Rb2K2OCl2 in I4/mmm; r2SCAN+rVV10; enthalpy of formation -1.8 eV per atom
BaGaN(20-3) slab in C2/m; r2SCAN; surface energy σ 0.7 J/m²
Nb4GaC2 in Cmcm, dilute Si dopant; r2SCAN; silicon heat of solution -1.03 eV; dissolution energy of silicon at saturation 0.13 eV; change in crystal volume on incorporating a single silicon impurity -2.0 Å³
Pb4MnSn11Te16 in Cm; r2SCAN+rVV10; shear modulus 23 GPa; tensile modulus 56 GPa